Calculated properties

According to DFT-r2SCAN, the tungsten oxide W5O12 (P21, no. 4) (remark: the magnetic order is undecided) has a largest atomic moment of 0.24 μB, a magnetisation of 0.04 T, a size of the spin polarisation at Fermi level of 8 % and a lead of parallel spins over the best other order of -1 meV per magnetic atom.
According to DFT-r2SCAN, Fe8Co7B2 (P4/mbm) has a largest atomic moment of 3.01 μB, a magnetisation of 2.22 T, a size of the spin polarisation at Fermi level of 30 % and a lead of parallel spins over the best other order of 174 meV per magnetic atom.
According to DFT-r2SCAN, intermetallic V2CoOs (P4/mmm, no. 123) has a largest atomic moment of 1.61 μB, a magnetisation of 0.00 T, a size of the spin polarisation at Fermi level of 0.00 % and a lead of parallel spins over the best other order of -11 meV per magnetic atom.
At the DFT-r2SCAN level, BaAcFe2O5 (P4/mmm) shows a largest atomic moment of 3.56 μB, a magnetisation of 0.00 T and a lead of parallel spins over the best other order of -184 meV per magnetic atom.